* CrZn₂ (space group C2/m): r²SCAN volume 14.2 Å^3/atom